DFT results

crystal & space group & case & method & remark & result \\
\hline
cubic diamond (C) & - & complex of a substitutional Ge dopant and a substitutional O dopant, charge +1, spin 1/2, about Cs symmetry, nucleus: C with 4 C at 1.53 to 1.55 Å, 2.33 Å from the atom with the most spin & r2SCAN on HSE06 geometries & - & net spin on the atom (in its Voronoi cell) 0.030 electrons \\
MgO & Fm-3m & Rh on Mg's site, net spin 0 μB at charge +1 and 1 μB at charge 0 & DD-r2SCAN & such barriers missed their lab check, and real ones can be far lower & Marcus capture barrier (electron capture at charge +1) 0.77 eV; classical capture barrier from the configuration-coordinate curves (hole capture at charge 0) 1.65 eV; Marcus capture barrier (hole capture at charge 0) 1.16 eV \\